Relaxed structures from a DFT study of Ta on Si's site at the Si core of the 30° Shockley partial in SiC (F-43m)

They can include metastable forms and reference structures, such as a clean host or a free molecule. Learned potentials proposed many of the starting structures, and made any amorphous part.

The defect in the dipole's cell (C288Si287Ta, charge -1, net moment 0.1 μB), relaxed in r2SCAN:
576
Lattice="16.4965 -15.1155 0.7512 15.6266 15.1155 -0.6638 0 0 12.3218" pbc="T T T"
C 9.607 7.229 -0.274
Si 20.337 5.346 -0.167
C 20.32 7.226 -0.172
Si 11.4 7.856 -0.19
Si 22.09 7.86 -0.226
C 11.418 9.757 -0.17
C 16.851 2.196 -0.057
Si 13.271 2.824 -0.092
Si 18.613 2.829 -0.081
C 13.222 4.71 -0.144
C 18.57 4.714 -0.126
Si 15.001 5.336 -0.124
C 14.985 7.224 -0.135
Si 16.765 7.849 -0.13
C 16.77 9.737 -0.107
Si 13.219 10.368 -0.114
Si 18.547 10.361 -0.124
C 18.569 12.247 -0.072
C 13.27 12.256 -0.05
Si 11.668 0.3 0.043
Si 15.072 12.901 -0.027
C 9.974 -0.364 0.117
C 13.499 -2.836 0.169
Si 9.989 -2.252 0.232
Si 20.629 -2.191 0.178
C 22.509 -5.347 0.316
C 24.288 -2.797 0.324
Si 8.252 -4.814 0.37
Si 24.296 -4.7 0.383
C 8.273 -2.994 0.363
C 6.462 -5.391 0.455
Si 4.707 -2.234 0.548
Si 26.097 -2.212 0.576
C 26.173 -0.367 0.726
C 4.738 -0.338 0.659
Si 3.053 0.319 0.743
C 31.712 -0.319 0.823
Si 29.962 0.325 0.87
C 3.24 2.21 0.915
Si 5.061 2.82 0.977
C 5.099 4.713 1.06
Si 26.524 2.885 1.166
C 26.543 4.768 1.171
Si 6.906 5.318 1.19
Si 8.709 7.871 1.24
C 7.37 -0.501 1.262
C 8.786 2.145 1.319
C 24.743 2.354 1.261
C 10.524 4.702 1.327
Si 22.992 5.388 1.289
C 22.982 7.256 1.298
Si 10.567 2.809 1.385
Si 21.266 2.846 1.401
C 15.901 4.71 1.424
C 21.233 4.73 1.365
Si 12.313 5.333 1.379
Si 17.675 5.337 1.414
C 12.303 7.226 1.362
C 17.656 7.223 1.405
Si 14.092 7.85 1.402
Si 19.431 7.849 1.379
C 14.104 9.742 1.427
C 19.429 9.731 1.398
Si 15.891 10.369 1.444
C 23.099 -0.301 1.518
Si 19.593 0.317 1.548
Si 24.751 0.531 1.531
C 14.178 2.195 1.472
C 19.512 2.204 1.463
Si 15.95 2.823 1.472
C 15.932 12.262 1.504
Si 17.721 12.895 1.495
C 12.524 -0.325 1.621
C 17.84 -0.319 1.581
Si 9.003 0.269 1.573
Si 14.279 0.308 1.583
C 14.407 -12.896 1.699
Si 16.189 -12.268 1.674
C 16.234 -10.379 1.734
Si 18.02 -9.754 1.745
Si 16.219 -4.719 1.742
C 16.171 -2.835 1.69
Si 12.61 -2.21 1.709
Si 17.94 -2.204 1.684
Si 12.69 -9.736 1.785
C 12.69 -7.855 1.802
C 18.032 -7.864 1.768
Si 14.465 -7.23 1.77
Si 19.819 -7.24 1.803
C 14.445 -5.347 1.757
C 19.808 -5.348 1.783
Si 10.888 -4.734 1.82
Si 21.594 -4.716 1.828
C 10.854 -2.853 1.784
C 21.553 -2.824 1.764
Si 7.36 -2.303 1.843
Si 23.331 -2.167 1.786
C 23.415 -7.887 1.919
Si 9.135 -7.246 1.9
C 9.123 -5.378 1.913
C 25.215 -5.328 1.963
Si 5.575 -4.764 2.01
C 5.589 -2.892 2.038
Si 27.017 -4.711 2.109
Si 5.801 0.274 2.116
C 27.044 -2.776 2.179
Si 28.905 -2.217 2.249
C 2.194 -0.326 2.276
Si 0.448 0.317 2.322
C 29.14 -0.346 2.377
Ta 27.148 0.199 2.53
C 5.99 2.153 2.507
C 27.389 2.297 2.699
Si 25.661 5.386 2.737
Si 7.818 2.745 2.782
Si 23.881 2.95 2.829
C 7.813 4.663 2.766
C 23.876 4.8 2.82
Si 9.606 5.32 2.84
C 9.607 7.228 2.807
C 22.154 2.228 2.943
C 13.218 4.707 2.936
Si 20.339 5.349 2.913
C 14.986 7.224 2.944
C 20.322 7.23 2.908
Si 11.4 7.856 2.886
Si 16.767 7.851 2.949
Si 22.093 7.867 2.854
C 11.417 9.758 2.905
Si 22.197 0.338 3.041
C 11.482 2.183 2.967
C 16.853 2.197 3.023
Si 13.264 2.818 2.99
Si 18.614 2.83 2.998
C 18.572 4.715 2.954
Si 15 5.335 2.956
C 16.776 9.741 2.973
Si 13.215 10.37 2.97
Si 18.558 10.366 2.956
C 13.259 12.261 3.042
C 18.601 12.258 3.006
C 15.189 -0.322 3.128
C 20.471 -0.313 3.114
Si 11.585 0.302 3.135
Si 16.941 0.311 3.109
Si 15.058 12.9 3.06
C 17.063 -12.903 3.203
Si 18.859 -12.274 3.214
C 13.51 -2.841 3.248
C 18.85 -2.834 3.249
Si 15.27 -2.206 3.218
C 9.791 -0.344 3.218
Si 13.537 -12.252 3.274
C 13.575 -10.364 3.309
C 18.907 -10.384 3.286
Si 20.702 -9.764 3.341
Si 15.351 -9.742 3.284
C 15.357 -7.857 3.306
Si 17.136 -7.232 3.305
C 11.785 -5.357 3.345
C 17.119 -5.347 3.291
Si 13.552 -4.722 3.298
Si 18.898 -4.719 3.306
Si 9.945 -2.219 3.317
Si 20.62 -2.196 3.263
C 10.03 -7.865 3.414
C 20.72 -7.868 3.357
Si 11.801 -7.234 3.354
Si 22.513 -7.242 3.432
C 22.515 -5.336 3.398
C 24.311 -2.767 3.415
C 6.454 -5.374 3.536
Si 8.217 -4.734 3.456
Si 24.306 -4.689 3.468
C 8.179 -2.817 3.455
Si 4.769 -2.243 3.624
C 4.95 -0.35 3.715
Si 26.131 -2.22 3.772
Si 3.151 0.303 3.806
C 31.665 -0.321 3.932
Si 29.918 0.326 3.984
Si 24.746 0.522 4.018
C 3.264 2.198 3.989
Si 5.076 2.81 4.05
C 5.105 4.707 4.133
C 26.285 -0.386 4.292
C 24.769 2.34 4.349
Si 26.534 2.92 4.25
C 26.543 4.784 4.269
Si 6.908 5.317 4.267
Si 8.708 7.869 4.321
C 8.751 2.126 4.418
C 10.517 4.692 4.41
C 21.231 4.731 4.447
Si 22.99 5.391 4.378
C 12.3 7.223 4.439
C 22.981 7.257 4.378
C 14.181 2.194 4.549
C 19.507 2.205 4.545
Si 10.553 2.794 4.473
Si 21.26 2.848 4.487
C 15.902 4.71 4.504
Si 12.31 5.328 4.459
Si 17.676 5.337 4.494
C 17.656 7.222 4.485
Si 14.091 7.847 4.481
Si 19.43 7.847 4.46
C 14.105 9.739 4.506
C 19.427 9.728 4.482
Si 15.892 10.368 4.522
C 23.158 -0.272 4.582
Si 14.283 0.307 4.646
Si 19.582 0.318 4.64
Si 15.951 2.823 4.551
C 15.936 12.258 4.579
Si 17.724 12.895 4.566
C 12.531 -0.328 4.669
C 17.832 -0.319 4.668
C 14.406 -12.9 4.785
Si 16.187 -12.268 4.757
C 16.232 -10.378 4.816
Si 18.018 -9.75 4.826
C 18.032 -7.861 4.849
C 14.445 -5.346 4.84
Si 16.219 -4.719 4.824
C 10.855 -2.858 4.839
C 16.169 -2.835 4.774
C 21.564 -2.812 4.844
Si 12.61 -2.213 4.777
Si 17.937 -2.204 4.768
Si 8.932 0.261 4.825
Si 12.693 -9.731 4.867
C 12.691 -7.852 4.886
Si 14.466 -7.228 4.852
Si 19.821 -7.236 4.884
C 19.812 -5.343 4.864
Si 10.889 -4.737 4.887
Si 21.6 -4.707 4.911
Si 23.348 -2.143 4.875
C 23.415 -7.888 4.998
Si 9.135 -7.248 4.962
C 9.124 -5.382 4.958
C 25.217 -5.335 5.045
Si 5.572 -4.769 5.102
Si 7.338 -2.296 5.105
Si 27.025 -4.74 5.199
C 5.577 -2.902 5.151
C 27.066 -2.854 5.289
Si 28.875 -2.213 5.345
C 2.208 -0.324 5.321
Si 0.459 0.317 5.382
Si 5.723 0.291 5.369
C 29.001 -0.314 5.513
C 5.957 2.177 5.606
C 7.342 -0.49 5.683
Si 27.249 0.344 5.685
C 27.374 2.235 5.76
C 7.808 4.671 5.848
Si 25.651 5.397 5.824
Si 7.799 2.759 5.873
Si 23.887 2.909 5.904
C 23.877 4.781 5.897
Si 9.604 5.32 5.922
C 9.608 7.226 5.887
Si 22.09 7.86 5.935
C 11.499 2.184 6.045
C 22.154 2.228 6.021
C 13.222 4.71 6.015
C 18.57 4.714 6.036
Si 15.001 5.335 6.036
Si 20.337 5.346 5.996
C 14.986 7.223 6.025
C 20.32 7.225 5.989
Si 11.404 7.847 5.97
Si 16.765 7.849 6.03
C 11.426 9.739 5.99
Si 13.219 10.368 6.049
Si 18.548 10.361 6.037
Si 22.244 0.346 6.106
C 16.851 2.196 6.105
Si 13.271 2.824 6.068
Si 18.613 2.829 6.081
C 16.771 9.736 6.054
C 18.57 12.246 6.088
C 13.269 12.261 6.117
Si 15.069 12.897 6.138
C 15.172 -0.32 6.212
C 20.495 -0.305 6.183
Si 11.668 0.299 6.204
Si 16.932 0.31 6.192
C 17.069 -12.904 6.279
Si 13.528 -12.263 6.345
Si 18.865 -12.275 6.29
C 13.499 -2.836 6.33
C 18.853 -2.832 6.329
Si 15.263 -2.204 6.3
Si 20.625 -2.189 6.341
C 9.975 -0.364 6.278
C 13.567 -10.375 6.391
C 18.909 -10.385 6.361
Si 20.705 -9.767 6.418
Si 15.347 -9.748 6.366
C 15.355 -7.861 6.387
C 20.722 -7.87 6.436
Si 11.796 -7.228 6.436
Si 17.135 -7.233 6.386
C 11.775 -5.35 6.427
C 17.12 -5.348 6.371
Si 13.546 -4.719 6.379
Si 18.9 -4.718 6.386
Si 9.989 -2.252 6.393
C 10.02 -7.847 6.499
Si 22.515 -7.241 6.511
C 22.519 -5.333 6.478
Si 8.252 -4.814 6.53
Si 24.312 -4.681 6.547
C 8.273 -2.994 6.524
C 24.32 -2.756 6.491
C 6.462 -5.392 6.615
Si 4.707 -2.235 6.709
Si 26.15 -2.171 6.815
C 4.739 -0.339 6.82
Si 3.053 0.319 6.904
C 31.689 -0.322 7
Si 29.937 0.319 7.054
C 3.24 2.21 7.077
Si 5.062 2.821 7.138
C 26.312 -0.286 7.169
C 5.1 4.713 7.221
Si 26.521 2.902 7.317
C 26.542 4.772 7.341
C 7.37 -0.502 7.422
C 24.751 2.349 7.425
Si 6.906 5.318 7.351
Si 8.708 7.869 7.401
C 8.786 2.144 7.479
Si 10.567 2.808 7.546
C 10.525 4.699 7.488
C 21.232 4.729 7.528
Si 12.314 5.329 7.54
Si 22.991 5.388 7.454
C 12.304 7.22 7.522
C 22.981 7.256 7.46
Si 19.431 7.849 7.54
C 23.087 -0.309 7.649
C 14.178 2.195 7.633
C 19.512 2.205 7.627
Si 15.95 2.823 7.633
Si 21.267 2.845 7.567
C 15.901 4.71 7.585
Si 17.675 5.337 7.576
C 17.656 7.222 7.566
Si 14.092 7.848 7.562
C 14.106 9.739 7.588
C 19.43 9.73 7.559
Si 15.892 10.367 7.605
C 17.842 -0.319 7.745
Si 9.004 0.269 7.734
Si 14.28 0.308 7.745
Si 19.596 0.318 7.714
C 15.935 12.258 7.665
Si 17.722 12.894 7.655
Si 16.189 -12.271 7.835
Si 17.939 -2.204 7.846
C 12.524 -0.325 7.782
Si 24.726 0.53 7.77
C 14.406 -12.902 7.859
C 16.232 -10.381 7.895
Si 18.019 -9.754 7.906
Si 12.69 -9.734 7.947
C 18.032 -7.865 7.929
Si 14.465 -7.23 7.931
C 14.445 -5.347 7.918
C 19.81 -5.348 7.943
Si 16.219 -4.719 7.903
C 10.854 -2.852 7.945
C 16.17 -2.835 7.851
C 21.554 -2.824 7.923
Si 12.61 -2.209 7.871
Si 23.331 -2.16 7.944
C 12.69 -7.855 7.963
Si 19.82 -7.239 7.964
Si 10.888 -4.733 7.981
Si 21.596 -4.713 7.99
Si 7.36 -2.303 8.004
C 23.415 -7.887 8.08
Si 9.133 -7.244 8.064
C 9.122 -5.377 8.075
C 25.219 -5.333 8.122
Si 5.575 -4.764 8.17
C 5.59 -2.893 8.198
Si 27.026 -4.734 8.267
C 27.069 -2.843 8.339
Si 5.802 0.274 8.275
Si 28.885 -2.219 8.417
C 2.194 -0.327 8.436
Si 0.448 0.315 8.484
C 29.041 -0.323 8.569
Si 27.31 0.326 8.669
C 5.991 2.152 8.668
C 27.383 2.228 8.821
Si 7.818 2.744 8.943
C 7.813 4.662 8.927
Si 25.658 5.388 8.902
Si 23.889 2.946 8.994
C 23.875 4.8 8.982
Si 9.606 5.318 9.001
C 9.607 7.224 8.967
Si 11.403 7.848 9.048
Si 22.092 7.869 9.015
C 11.482 2.183 9.128
C 22.163 2.224 9.106
C 13.218 4.707 9.098
C 18.572 4.715 9.116
Si 15 5.334 9.118
Si 20.339 5.349 9.075
C 14.986 7.223 9.106
C 20.321 7.23 9.069
Si 16.767 7.85 9.111
C 11.422 9.74 9.066
C 16.777 9.739 9.134
Si 13.215 10.367 9.129
Si 18.558 10.366 9.117
Si 22.224 0.33 9.205
C 16.854 2.197 9.184
Si 13.264 2.818 9.152
Si 18.615 2.83 9.161
C 13.261 12.26 9.2
C 18.602 12.257 9.166
Si 15.059 12.896 9.22
C 15.19 -0.321 9.29
C 20.486 -0.311 9.28
Si 11.585 0.302 9.297
Si 16.943 0.311 9.272
C 17.063 -12.904 9.364
Si 13.532 -12.263 9.42
Si 18.859 -12.275 9.375
C 18.906 -10.385 9.447
Si 15.347 -9.747 9.446
C 13.51 -2.841 9.41
C 18.851 -2.834 9.41
Si 15.27 -2.205 9.38
Si 20.623 -2.196 9.424
C 9.791 -0.343 9.379
C 13.568 -10.374 9.469
Si 20.703 -9.763 9.502
C 15.354 -7.861 9.467
C 20.72 -7.867 9.518
Si 11.801 -7.233 9.516
Si 17.135 -7.234 9.466
C 11.785 -5.357 9.506
C 17.119 -5.348 9.451
Si 13.552 -4.722 9.459
Si 18.899 -4.72 9.466
Si 9.945 -2.218 9.478
C 10.03 -7.863 9.577
Si 22.515 -7.24 9.592
C 22.519 -5.332 9.557
Si 8.216 -4.733 9.617
Si 24.314 -4.681 9.624
C 8.178 -2.816 9.616
C 24.328 -2.753 9.565
C 6.454 -5.373 9.697
Si 4.77 -2.243 9.784
Si 26.179 -2.191 9.871
C 4.953 -0.35 9.875
Si 3.155 0.303 9.964
C 31.664 -0.323 10.085
Si 29.917 0.316 10.14
Si 24.778 0.521 10.132
C 3.264 2.198 10.149
C 26.431 -0.325 10.169
Si 5.076 2.809 10.21
C 5.105 4.707 10.294
Si 26.538 2.902 10.398
C 26.55 4.772 10.419
Si 6.908 5.316 10.427
C 24.783 2.34 10.512
Si 22.99 5.393 10.537
C 22.98 7.259 10.539
Si 8.706 7.867 10.479
C 8.751 2.126 10.579
Si 10.553 2.795 10.634
Si 21.265 2.845 10.647
C 10.517 4.692 10.571
C 21.232 4.729 10.607
Si 12.31 5.328 10.622
C 12.3 7.223 10.604
C 17.655 7.222 10.647
Si 14.091 7.847 10.643
Si 19.43 7.848 10.621
C 19.427 9.728 10.644
C 14.181 2.194 10.711
C 19.51 2.204 10.706
Si 15.951 2.823 10.712
C 15.902 4.71 10.665
Si 17.675 5.337 10.656
C 14.105 9.738 10.666
Si 15.893 10.367 10.683
C 15.938 12.258 10.738
Si 17.726 12.895 10.726
C 12.531 -0.328 10.83
C 17.838 -0.319 10.83
C 23.197 -0.28 10.764
Si 14.283 0.308 10.806
Si 19.59 0.318 10.802
C 14.398 -12.903 10.939
Si 16.183 -12.269 10.916
C 16.17 -2.835 10.934
Si 12.61 -2.213 10.938
Si 17.939 -2.204 10.928
C 16.229 -10.38 10.976
Si 18.017 -9.751 10.987
Si 12.694 -9.733 11.028
C 12.691 -7.854 11.046
C 18.031 -7.862 11.009
Si 14.466 -7.229 11.013
Si 19.82 -7.237 11.044
C 14.445 -5.347 11.001
C 19.811 -5.345 11.023
Si 10.889 -4.736 11.048
Si 16.219 -4.719 10.985
C 10.855 -2.858 11
C 21.566 -2.815 11.001
Si 23.353 -2.152 11.029
Si 8.932 0.261 10.986
Si 9.134 -7.247 11.124
C 9.124 -5.381 11.119
Si 21.599 -4.71 11.069
C 23.414 -7.89 11.158
C 25.214 -5.339 11.202
Si 5.572 -4.769 11.263
Si 27.021 -4.741 11.344
C 5.577 -2.901 11.312
Si 7.337 -2.296 11.266
C 27.058 -2.86 11.414
Si 28.873 -2.215 11.502
C 2.215 -0.324 11.476
Si 0.468 0.317 11.533
Si 5.724 0.291 11.53
C 29.013 -0.319 11.665
Si 27.249 0.326 11.715
C 7.341 -0.49 11.845
C 5.957 2.177 11.767
C 27.379 2.22 11.909
Si 7.799 2.76 12.034
C 7.808 4.672 12.009
Si 25.655 5.391 11.979
Si 23.892 2.913 12.059
C 23.878 4.783 12.053
Si 9.604 5.322 12.083
C 11.498 2.185 12.206
C 22.159 2.226 12.18
C 20.507 -0.306 12.346
Si 22.26 0.344 12.272
C 17.068 -12.903 12.436
Si 18.863 -12.275 12.449
C 15.172 -0.32 12.372
Si 16.932 0.31 12.352
Si 13.528 -12.267 12.505
C 18.908 -10.386 12.521
Si 15.346 -9.748 12.527
C 15.355 -7.862 12.548
Si 17.135 -7.234 12.547
C 17.12 -5.348 12.532
Si 13.546 -4.719 12.539
Si 18.9 -4.718 12.546
C 18.855 -2.832 12.489
Si 15.263 -2.204 12.46
C 13.567 -10.377 12.551
Si 20.704 -9.769 12.578
C 20.719 -7.874 12.597
Si 11.797 -7.229 12.597
C 11.776 -5.35 12.587
C 10.021 -7.85 12.655
Si 22.51 -7.248 12.671
